First-principles data

compound  symmetry  case  method  remark  electron effective mass m* [m_e]  experiment
Cd2S3SeSn2  P1  on the lattice of Pb2Sn2S3Se  DFT (PBEsol)  -  0.24  -
Al3PAs2  I-4m2  on the lattice of Ga3PAs2  DFT (PBE)  doubtful  0.34  -
Sb2SeTe2  -  sheet, +1.2% biaxial strain in its plane  DFT (PBE)  -  0.10  -
Ge3HfO8  Immm  +0.75% uniaxial strain along [010]  DFT (PBEsol)  -  0.26  -
HfO8Zr3  R-3m  -  DFT (PBE)  -  0.89  -
3C-SiC  F-43m  -1.5% uniaxial strain along [001]  SCAN  doubtful: the result may have an error that comes from the set-up or the analysis  0.29  unstrained SiC (cubic, F-43m): electron mass = 0.345 m_e (average mass at X valley)
Na2NbO6Ta  R-3  -  mBJ  doubtful  0.64  -
GaP  R-3m  -1% biaxial strain in the (11-20) plane  PBE+D4  doubtful  0.28  GaP (F-43m): electron mass = 0.25 m_e (n-type, cyclotron mass, B along [100], pulsed-field cyclotron resonance)
Cd2ZnTe3  Cm  +0.5% uniaxial strain along [001]  DFT (PBE)  -  0.06  -
LaYGa2O6  P4/mmm  at 12 GPa  DFT (LDA)  -  0.53  -
Ga3InO6  R3  -0.75% uniaxial strain along [0001]  DFT (PBEsol)  -  0.20  -
CCaN2  R-3m  +0.5% biaxial strain in the (0001) plane  DFT (PBEsol)  -  0.60  -
IIn2P  R3m  on the lattice of In2PBr  PBE+D3(BJ)  doubtful  0.30  -
F8SbTa  Cmmm  -  DFT (PBE)  doubtful  1.23  -
GaMg3O6Sc  R3m  -  DFT (PBE)  -  0.48  -
CsLuO6Sn2  Amm2  at 1.5 GPa  revTPSS  -  0.20  -
C4SiSn3  P-43m  -  TPSS  -  2.71  -
cuprite Cu2O  -  +2.4% biaxial strain in the (001) plane, other dimensions held  MS2  -  0.96  unstrained Cu2O (cuprite, Pn-3m): electron mass = 0.99 m_e (polaron mass, before polaron correction)
AlInN4Y2  P3m1  -  DFT (PBEsol)  -  0.17  -
Al2LaO12Sc5  Cm  -  DFT (PBE)  -  3.45  -
AlBiO3  R3m  -  rSCAN  -  1.21  -
K2NbO6Ta  P4/mmm  +3% shear strain between [110] and [001]  DFT (PBEsol)  doubtful  0.40  -
cubic BaO3Ti  -  -1% uniaxial strain along [001]  DFT (PBEsol)  -  0.55  BaO3Ti (P4mm): electron mass = 6.5 m_e (n-type)
WMo3Se8  P-6m2  -  DFT (PBE)  -  0.58  -